Calculated properties

Within r2SCAN, a neutral N vacancy in CaTaNO2 in I4/mcm (40-atom cell, from the pure elements) is found to have a formation energy of 3.5 eV.